DFT results

BaCa2PdO5 (Immm), electrons by r2SCAN with spin–orbit coupling (remark: The undoped crystal's own electrons and holes change the coefficient by 10 μV/K or more up to 10²⁰ per cm³ at 300 K, up to 10²⁰ at 600 K and up to 10²⁰ at 900 K, and the second set's often at heavier doping and lower temperature too. Those values hang on the overlap, and on giving electrons and holes the same relaxation time. r2SCAN can close a real gap. HSE06 gives these bands a gap of 1.29 eV) => largest ratio of power factor to scattering time at room temperature with a thermopower of at least 100 μV/K in magnitude 29 ×10¹⁰ W/(m K² s)
KV₅S₈ (Cm), 300 K by r2SCAN => lattice contribution to the thermal conductivity 3.8 W/m-K, lattice thermal conductivity without isotope scattering 3.9 W/m-K, phonon thermal conductivity κph in grains of size 100 nm 2.8 W/m-K, lattice thermal diffusivity 1.9 mm²/s, heat capacity at constant volume (Cv) 2.02 MJ/(m³ K), heat-capacity-weighted anharmonic linewidth-to-frequency ratio in percent 1.5
Ba2Ag(BO3)2 (C2/m) by r2SCAN => root-mean-square displacement of Ag along one axis at 0 K 0.038 Å, root-mean-square displacement of Ba along one axis at 0 K 0.038 Å, root-mean-square displacement of B along one axis at 0 K 0.055 Å, root-mean-square displacement of O along one axis at 0 K 0.063 Å
HoAuAl (Pnma) by r2SCAN => ħω_p,a 2.8 eV, ωp (E ∥ b) 4.6 eV, plasma frequency ωp along c 3.2 eV
melilite-type Eu₂MnSi₂O₇, 300 K by r2SCAN+U => 50% thermal conductivity accumulation frequency 36 1/cm, 90% thermal conductivity accumulation frequency 162 1/cm
Ag₂GeTe₃ (Cmc2₁), hole transport by HSE06 with spin–orbit coupling => thermoelectric power at room temperature and a carrier density of 1e+18 cm⁻³ 381 uV/K, thermoelectric power at room temperature and a carrier density of 1e+19 cm⁻³ 200 uV/K, thermoelectric power at room temperature and a carrier density of 1e+20 cm⁻³ 88 uV/K, thermoelectric power at room temperature and a carrier density of 1e+21 cm⁻³ 36 uV/K
CaAuAl (Pnma) by r2SCAN => pressure shift rate of the highest-frequency vibrational mode 6.7 cm-1/GPa, Gruneisen parameter of the highest phonon mode 1.81, lowest mode Grüneisen constant from 50 cm-1 upwards 1.3, bulk modulus of elasticity 74 GPa
MnP-type iron monoarsenide by r2SCAN => avg. on-site spring constant k of Fe 161 N/m, avg. on-site spring constant k of As 171 N/m
Ba₃Sc₂O₅F₂ (I4/mmm), 300 K by r2SCAN => median velocity of phonons carrying heat along the best-conducting direction 2.1 km s⁻¹, median heat-carrier lifetime in the most thermally conductive direction 4.6 ps
CaV₄O₁₀ (Pmm2) by HSE06 => electronic part of the relative permittivity (εel) 4.03, refractive index n 2.01, n_max − n_min 0.267, reflectivity below the band gap 0.112, electronic polarizability αe 23.3 Å³ per formula unit
1T-HfS2 (P-3m1) by HSE06 with spin–orbit coupling => intrinsic S at 900 K -179 uV/K
Ba₂YCu₅S₆ (C2/m), n-type carriers by r2SCAN with spin–orbit coupling (remark: The undoped crystal's own electrons and holes change the coefficient by 10 μV/K or more up to 10¹⁸ per cm³ at 900 K, and the second set's often at heavier doping and lower temperature too. Those values hang on the gap, and on giving electrons and holes the same relaxation time. r2SCAN usually makes a gap too narrow. HSE06 gives these bands a gap of 1.83 eV) => (S²σ/τ)_max at room temperature 6.4 ×10¹⁰ W/(m K² s), (S²σ/τ)_max at T = 600 K 14 ×10¹⁰ W/(m K² s), (S²σ/τ)_max at T = 900 K 26 ×10¹⁰ W/(m K² s)